DFT results

Q: What does PET-OMat-S (machine-learned potential) give for the neutral Mg vacancy (V_Mg) in MgTi2C (space group R-3m, No. 166) (28 atoms per supercell, pure elements as reference)?
A: The E_form is 1.50 eV.

Q: What does r2SCAN+SOC give for the neutral Ir vacancy (V_Ir) in LaHf2Ir2 (space group I4/mmm, No. 139) (25 atoms per supercell, pure elements as reference) (remark: doubtful: it includes the strain energy of another functional's geometry)?
A: The E_form is 4.41 eV.

Q: What does optB88-vdW give for the neutral P vacancy (V_P) (site 2 of 3) in In2PAs (space group Pmm2, No. 25) (32 atoms per supercell, pure elements as reference) (remark: doubtful: it includes the strain energy of another functional's geometry)?
A: The E_form is 1.86 eV.

Task: estimate the rMS-RPBEl result for the neutral Zr vacancy (V_Zr) in ZrCu2Zn (space group Fm-3m, No. 225) (32 atoms per supercell, pure elements as reference) (remark: doubtful: it includes the strain energy of another functional's geometry).
Answer: E_form 1.80 eV

Q: What does DFT (PBEsol) give for a neutral C interstitial (C_i) in HfRhNi2 (space group P4/mmm, No. 123) (32 atoms per supercell, pure elements as reference)?
A: The E_form is -0.84 eV.

Q: What does SevenNet-0 (machine-learned potential) give for a neutral Mg vacancy in MgMnSi (space group P4/nmm) (24-atom cell, from the pure elements)?
A: The E_form is 1.27 eV.

Task: estimate the SG4 result for the neutral Se vacancy (V_Se) (site 2 of 2) in CdZn7Se2Te6 (space group Pmm2, No. 25) (32 atoms per supercell, pure elements as reference) (remark: doubtful: it includes the strain energy of another functional's geometry).
Answer: E_form 3.19 eV

Q: What does HSE06 hybrid DFT give for the neutral C vacancy (V_C) in RbAg3CdC6N6 (space group P312, No. 149) (34 atoms per supercell, pure elements as reference) (remark: doubtful: it includes the strain energy of another functional's geometry)?
A: The E_form is 3.19 eV.